First-principles data

With PBEsol, we obtain for the band of the Hf-O stretch of O bonded to Hf and Si (mixed with the Hf-O stretch of OH bonded to Hf; one mode per cell) at the reacting site after the step Hf-O-H* + SiH(NMe2)3 → Hf-O-SiH(NMe2)2* + HNMe2 (earlier: HfCl4 binds at O-H and loses Cl as HCl, then H2O replaces the grafted group's Cl with OH, releasing HCl (three times)) on hydroxylated α-cristobalite SiO₂(101) (single silanols, 4.9 OH/nm²) (1.6 nm² cell) (remark: not checked against measurements; the product may have lower forms; less sure, as it couples to atoms that were held) an IR band intensity per simulation cell (electric field along the surface normal) of 0.2 km/mol.